Q: What does r2SCAN give for Au8(AsO4)7(PO4) (C2)?
A: The calculated band gap volume deformation potential is -1.20 eV and the dE_g/dP is 57.1 meV per GPa.

Task: estimate the r2SCAN result for Mg$_{3}$NF$_{3}$ (Pm$\bar{3}$m, cubic).
Answer: calculated band gap volume deformation potential -6.57 eV, dE_g/dP 55.0 meV per GPa and calculated direct-gap volume deformation potential a$_{V}$ -6.57 eV